First-principles data

InGa3S6 [R3, #146]
functional: DFT-PBE
ρ_calc: 4.341 g/cc
average nearest-neighbor distance ⟨d_NN⟩: 2.429 angstrom
lattice constant a: 6.326 angstrom
c: 17.10 angstrom
mean nearest-neighbour (NN) distance of indium for a coordination number of 6: 2.640 angstrom
mean nearest-neighbour (NN) distance of gallium for a coordination number of 6: 2.505 angstrom

Mg3CdZn2O6 [P1, #1]
functional: DFT-PBEsol
mean atomic volume: 12.5 Å³/atom

HfSnS2Se2 [Pm], sheet, 1 layer
functional: PET-MAD-S 1.6 (machine-learned potential)
remark: doubtful: it includes the strain energy of another functional's geometry
heat of formation: -1.01 eV atom⁻¹

WMoS2O2, nanosheet
functional: revPBE
heat of formation: -1.29 eV atom⁻¹

LaAlO3 (lanthanum aluminum oxide) [I4/mcm, #140], (100) surface plane, 8.1 Å thick film
functional: DFT-PBE
E_surf: 1.15 J m-2

CuPt-ordered In2PAs, point defect Fe_In (next to 1 As and 3 P), site fraction 1/14
functional: DFT (LDA)
remark: doubtful: the moment doesn't fit the electron count, so bands are partly filled on this k-mesh
total spin magnetic moment of the cell: 4.25 μB
largest atomic spin magnetic moment: 2.881 μB

Al2NP [C222, #21], point defect S_P, biaxially strained by +0.8% in the ordered crystal's own (110) plane, 1 out of 8
functional: DFT-r2SCAN
density of states within about 0.4 eV of the Fermi energy: 0.057 states/eV per atom

cubic Laves phase SrPd2 [Fd-3m, #227], point defect V_Sr^{×}, supercell size: 24 atoms, chemical potential limit: Pd-rich
functional: PET-MAD-S 1.6 (machine-learned potential)
ΔE_f: -0.12 eV

HfSn3S8 [C2/m]
functional: r2SCAN+D3(BJ)
lattice constant a: 13.41 angstrom
b-axis length: 3.645 angstrom
c: 12.69 angstrom
ρ_calc: 4.780 g/cc
average nearest-neighbor distance ⟨d_NN⟩: 2.554 angstrom
cell angle beta (conventional cell): 117.6 deg

HgCdSeTe(11-20) slab [R3m, #160], 6.8 Å thick film
functional: DFT-PBE
average nearest-neighbor distance ⟨d_NN⟩: 2.699 angstrom
slab thickness between the outermost nuclei: 5.126 angstrom
minimum atomic pair distance r_min: 2.630 angstrom

Si5C3 [P-43m, #215]
functional: PET-OMat-S (machine-learned potential)
maximum zone-centre phonon frequency ω_max of the modelled cell: 682.6 1/cm
mixing energy relative to Si and C in the Fd-3m structure: 136.0 meV atom⁻¹

NaLiPtH4 [I-4m2, #119]
functional: DFT-PBE
mean high-frequency relative permittivity: 3.885
direction-averaged n(0): 1.971

pyrite-type palladium diselenide
functional: DFT-PBEsol
density of states within about 0.4 eV of the Fermi energy: 0.568 states/eV per atom

PtPdS4 [P2/m]
functional: rev-vdW-DF2
calculated energy band gap: 0.00 eV

Nb2Ti2CN3 [I4/mmm]
functional: DFT-PBEsol
mean atomic volume: 10.1 Å³/atom

InAlNSb(11-20) slab [P3m1, #156], 5.9 Å thick film
functional: DFT-PBE
E_surf: 0.33 J m-2

Mn2ZnS3(001) slab [Immm, #71], 10.7 Å thick film
functional: DFT-PBEsol
remark: not the ground state
net spin moment: 1.44 Bohr magnetons per atom

Ni3Al4 [C2/m, #12]
functional: EAM (force field)
incompressibility: 135 GPa

Ru3Ga(0001) slab [P6_3/mmc, #194], 4.3 Å thick film
functional: optB88-vdW
work function Φ: 5.07 eV

TaSiC2 [P6_3mc, #186]
functional: DFT-PBE
density of states within about 0.2 eV of the Fermi energy: 0.355 states/eV per atom

Ti4Al2CN(10-10) slab [P-3m1, #164], 7.8 Å thick film
functional: DFT (LDA)
remark: doubtful: it includes the strain energy of another functional's geometry
E_surf: 2.95 J m-2

NiZnSn2 [P-3m1], (10-10) surface, 7.2 Å film
functional: DFT (LDA)
work function Φ: 4.45 eV

lonsdaleite germanium(0001) slab, 16.5 Å film with H-terminated surfaces
functional: DFT-r2SCAN
E_surf with the bulk solid and H2 molecules as reference states: 0.289 J m-2

InAlPAs(11-20) slab [P3m1, #156], 6.2 Å thick film
functional: DFT-PBE
ionisation energy: 5.32 eV